Computed values

According to r2SCAN+rVV10, an F atom (bonded to Ge of the surface; 0.7 Å above the adsorbate-free surface's top heavy atom) of reacted ClF3 (split into ClF (on H) and 2 × F (on Ge)) on H-covered Ge(100)-p(2×1) with all dimers doubly occupied (one H per dimer Ge) (coverage 0.78 per nm²) (remark: other products may be lower) has a F–Ge(surf) bond length of 1.79 Å.